Simulation summary

## GaIn$_{4}$AsSb$_{4}$ (Imm2), +1.2% biaxial strain in the (001) plane
LDA results
volume: 32 Å^3/atom

## SnRuLa (P4/nmm)
PET-OMat-S (machine-learned potential) results
volume: 26 Å^3/atom

## Na2BeGeSe3S (P1), +1.5% biaxial strain in the (001) plane
r2SCAN results
volume: 24 Å^3/atom

## SnGe$_{2}$Si$_{2}$ (Imm2)
PET-OMAD-S (machine-learned potential) results
volume: 24 Å^3/atom

## InSbS (C2/m)
r2SCAN+D3(BJ) results
volume: 30 Å^3/atom

## YSeO3F (P21/m), -1.5% uniaxial strain along [100]
PBEsol results
volume: 16 Å^3/atom

## AlTi (Pnma)
r2SCAN-L results
volume: 16 Å^3/atom

## ZnLaSbN (R3m)
r2SCAN+D3(BJ)-ATM+SOC results
volume: 23 Å^3/atom

## Bi$_{4}$TeSO$_{12}$ (C222)
MACE-MPA-0+D3(BJ) (machine-learned potential) results
volume: 14 Å^3/atom

## Sn$_{5}$In$_{3}$Ag$_{2}$Au$_{2}$ (Fmm2)
PET-MAD-S 1.6 (machine-learned potential) results
volume: 25 Å^3/atom

## Cr$_{4}$Ti$_{4}$CN$_{3}$ (I4mm)
MACE-MPA-0 (machine-learned potential) results
volume: 11 Å^3/atom

## BaPt3 (R-3m)
r2SCAN results
volume: 25 Å^3/atom

## Y2SbTe (R3m)
mBEEF results
volume: 30 Å^3/atom

## GaPt$_{2}$Hf (P6$_{3}$/mmc)
BLYP results
volume: 18 Å^3/atom

## CaBaSeS (P1)
r2SCAN results
volume: 30 Å^3/atom

## Si$_{2}$CGe (Pmn2$_{1}$), +2.4% uniaxial strain along [010]
r2SCAN results
volume: 15 Å^3/atom